DFT results

cobalt sulfarsenide in Pmn2$_{1}$, No. 31 by TM -> calculated band gap 0.00 eV; vs lab value: CoAsS (cobaltite, Pca21): band gap 0.5 eV